Simulation summary

- Ru(cyclo[C(C(CH3)2)CHCHC(CH3)CHCH])(chd) adsorbed on Ru(10-11), chd: 1,3-cyclohexadiene: rev-vdW-DF2 shortest ruthenium-ruthenium bond from adsorbate to surface 2.40 Å, minimum adsorbate–surface C–Ru distance 2.15 Å, minimum adsorbate–surface H–Ru distance 1.96 Å, maximum C–C bond distance in the adsorbate 1.54 Å, intra-adsorbate C–H bond length 1.15 Å, longest Ru-C bond length in the adsorbate 2.25 Å